According to PBEsol, CsSrBi (P4/nmm) has an energy of formation of -0.73 eV per atom.

According to PET-MAD-S 1.6+D3(BJ) (machine-learned potential), a sheet of SnPtS2Se2 (Cm) (1 layer) has an energy of formation of -0.40 eV per atom.